DFT results

r²SCAN+rVV10 gives Ge₂SiP₄ in I-42m a density ρ of 3.55 g/cm³, a cohesive energy E_c of 3.92 eV/atom and a DOS(E_F) of 0.013 per eV per atom.

r2SCAN meta-GGA gives Ti₆O in P-31m a density ρ of 4.72 g/cm³, a formation energy with respect to competing phases of 12 meV atom⁻¹, a cohesive energy E_c of 5.30 eV/atom and a DOS(E_F) of 0.62 per eV per atom.

r2SCAN meta-GGA gives Fe₃H in P4/nmm a density ρ of 7.49 g/cm³, a formation energy with respect to competing phases of 25 meV atom⁻¹, a cohesive energy E_c of 4.06 eV/atom and a DOS(E_F) of 0.41 per eV per atom.

r²SCAN+U predicts that perovskite DyVO₃ has a density ρ of 7.77 g/cm³ and a formation energy with respect to competing phases of -59 meV atom⁻¹.

DFT (PBEsol) gives BaHfAl in Cmcm a density ρ of 5.80 g/cm³ and a DOS(E_F) of 0.70 per eV per atom.

r²SCAN+U predicts that Sr2FeWO6 in P21/c has a density ρ of 6.69 g/cm³ and a formation energy with respect to competing phases of -20 meV atom⁻¹.

r2SCAN meta-GGA gives ScPt4Al in P4/mmm a density ρ of 15.43 g/cm³, a formation energy with respect to competing phases of -6 meV atom⁻¹ and a DOS(E_F) of 0.18 per eV per atom.

r2SCAN meta-GGA predicts that CaMnTiN₃ in Cm has a density ρ of 4.48 g/cm³, a formation energy with respect to competing phases of 132 meV atom⁻¹, a cohesive energy E_c of 5.22 eV/atom and a DOS(E_F) of 0.26 per eV per atom.

r2SCAN meta-GGA gives Cu4WO5 in I4 a density ρ of 6.62 g/cm³, a formation energy with respect to competing phases of 42 meV atom⁻¹ and a cohesive energy E_c of 4.97 eV/atom.

rev-vdW-DF2 gives hafnium(IV) telluride (HfTe₂) in R-3m a density ρ of 7.85 g/cm³ and a DOS(E_F) of 0.318 per eV per atom.

r²SCAN+rVV10 gives MgSn2Sb2 in P1 a density ρ of 4.86 g/cm³, a formation energy with respect to competing phases of 45 meV atom⁻¹ and a cohesive energy E_c of 2.99 eV/atom.

r2SCAN meta-GGA predicts that ReCoCu₂AuGe in P4/nmm has a density ρ of 13.37 g/cm³, a formation energy with respect to competing phases of 120 meV atom⁻¹, a cohesive energy E_c of 4.50 eV/atom and a DOS(E_F) of 0.39 per eV per atom.

r2SCAN meta-GGA gives bismuth sesquioxide (Bi₂O₃) in R3m a density ρ of 5.68 g/cm³, a formation energy with respect to competing phases of 179 meV atom⁻¹ and a cohesive energy E_c of 3.72 eV/atom. Measurements on Bi2O3 (P21/c) find a cohesive energy of 1735.6 kJ/mol (298 K, standard enthalpy of atomisation). Measurements on Bi2O3 (α (bismite), P21/c) find a density of 9.371 g/cm³ (298 K, X-ray density).

r2SCAN meta-GGA predicts that VTlH in I4/mmm has a density ρ of 9.13 g/cm³, a formation energy with respect to competing phases of 311 meV atom⁻¹, a cohesive energy E_c of 2.91 eV/atom and a DOS(E_F) of 0.43 per eV per atom.

r2SCAN meta-GGA gives Zr₂AgSi in I4/mmm a density ρ of 7.05 g/cm³, a formation energy with respect to competing phases of 300 meV atom⁻¹, a cohesive energy E_c of 5.05 eV/atom and a DOS(E_F) of 0.51 per eV per atom.

r²SCAN+rVV10 gives Zn₂In₂Se₅ in I-4 a density ρ of 5.40 g/cm³, a formation energy with respect to competing phases of 6 meV atom⁻¹ and a cohesive energy E_c of 3.21 eV/atom.